First-principles data

Task: estimate the r2SCAN+rVV10 result for double-layer CrCuP2Se6 (remark: this method failed a lab check: work of separation).
Answer: W_sep 0.270 J/m²